Simulation summary

[DFT-r2SCAN] Y2Co3Ge5 in Ibam: ħω_p = 2.67 eV, vF,rms = 3.04 ×10⁵ m/s, product of resistivity and mean free path = 23.0 ×10⁻¹⁶ Ω m², lowest Drude plasma frequency = 2.50 eV, maximum plasma frequency = 2.80 eV, ρλ product along the best axis = 22.2 ×10⁻¹⁶ Ω m²
[r²SCAN+rVV10] La5Ga2Te2 in Cmce: ħω_p = 1.41 eV, vF,rms = 2.09 ×10⁵ m/s, product of resistivity and mean free path = 56.6 ×10⁻¹⁶ Ω m², lowest Drude plasma frequency = 1.28 eV, maximum plasma frequency = 1.52 eV, ρλ product along the best axis = 51.8 ×10⁻¹⁶ Ω m²
[DFT-r2SCAN] Ca2IrPd3Si4 in P-4m2: ħω_p = 4.76 eV, vF,rms = 6.48 ×10⁵ m/s, product of resistivity and mean free path = 14.5 ×10⁻¹⁶ Ω m², lowest Drude plasma frequency = 3.06 eV, maximum plasma frequency = 5.42 eV, ρλ product along the best axis = 10.9 ×10⁻¹⁶ Ω m²
[DFT-r2SCAN] IrIn3 in P4_2/mnm: ħω_p = 2.12 eV, vF,rms = 4.46 ×10⁵ m/s, product of resistivity and mean free path = 51.2 ×10⁻¹⁶ Ω m², lowest Drude plasma frequency = 2.03 eV, maximum plasma frequency = 2.27 eV, ρλ product along the best axis = 43.1 ×10⁻¹⁶ Ω m²